Computed values

According to GGA-PBEsol, Ti2Cu4Ni2B in I4/mmm has a volume of 11.7 Å³/atom. At the r²SCAN level, ordered Ta2.75Nb0.25Cr in Pm-3m, cubic (under uniaxial strain of +1% in the [111] direction) shows a volume of 16.4 Å³/atom. According to r²SCAN, Ni7Fe3 in C2/m, monoclinic ((001) plane strained biaxially by +1.5%) has a volume of 11.1 Å³/atom. At the GGA-PBEsol level, ScLuS2 in P-3m1, trigonal shows a volume of 18.0 Å³/atom. At the r2SCAN+rVV10 level, ordered Hf0.5Ti0.5MoO5 in P-1, triclinic shows a volume of 14.4 Å³/atom. At the TM level, MoTaN2 in P-6m2, hexagonal shows a volume of 10.5 Å³/atom. According to GGA-PBEsol, ordered Al0.8In0.2P0.4Sb0.6 in Imm2, orthorhombic (under uniaxial strain of +0.75% in the [001] direction) has a volume of 26.4 Å³/atom. According to r²SCAN, Hg8Mg in I4/mmm, tetragonal has a volume of 24.4 Å³/atom.